Computed values

formula; symmetry; case; theory; nearest-neighbor Er-N distance (charge state +1) [Å]; Er displacement from the ideal lattice site, charge state +1 [Å]; nearest-neighbor Er-N distance (charge state 0) [Å]; Er displacement from the ideal lattice site, charge state 0 [Å]
ordered Sc0.125Al0.875N; Cm; Er on the Sc site, ordered phase of the alloy; HSE06 hybrid DFT; 2.11; 0.13; 2.13; 0.00